## La2Rh3PtP4 (C222, No. 21), Rh-site Fe (4-fold site), 1 of 9 replaced
PET-OMat-S (machine-learned potential) results
substitution energy E_sub: 0.46 eV

## KLiS (P63/mmc, No. 194), (11-20)-oriented surface, slab thickness = 4.2 Å
PBEsol results
surface formation energy: 0.45 J m-2

## Ge2SiN4 (R3m), B substituting for Si (4-fold site), 1 in 4
SevenNet-0 (machine-learned potential) results
substitution energy E_sub: 3.23 eV

## delta′-NbN (P63/mmc)
BEEF-vdW results
DOS within ~0.4 eV of EF: 0.216 states/eV per atom

## SnPt3Se8 (P2/m, No. 10), neutral Se on the Pt site (site 3 of 3), pure-element reservoirs, 24-atom supercell
rev-vdW-DF2 results
remark: doubtful: it includes the strain energy of another functional's geometry
E_form: 1.45 eV

## Ag3Zn2Al6 (R-3m), Mg substituting for Zn, 1 in 8
optPBE-vdW results
DOS within ~0.4 eV of EF: 0.333 states/eV per atom

## V5Ir (Cmmm, No. 65), (010)-oriented surface, slab thickness = 12.5 Å
LDA results
work function Φ: 4.44 eV

## Zr2NiAsP (P63/mmc, No. 194), neutral Ni on the As site, 30 atoms/cell
r2SCAN+rVV10 results
DOS within ~0.4 eV of EF: 0.403 states/eV per atom

## Hf2TiSe6, neutral Ti vacancy defect in a sheet, 36 atoms/cell
r2SCAN results
work function Φ: 6.31 eV

## MgIn2SnO6 (R3, No. 146), neutral Mg vacancy defect, 40 atoms/cell
GAM results
net μ_spin per cell: 2 μB
largest local magnetic moment (spin contribution): 0.319 μB

## Zr2Ti3Ge4 (P21/c), (100) surface, 13.0 Å film
SOGGA results
remark: doubtful: it includes the strain energy of another functional's geometry
surface formation energy: 2.01 J m-2

## TiAu2Zn2 (Cmcm)
r2SCAN results
formation enthalpy: -0.30 eV atom⁻¹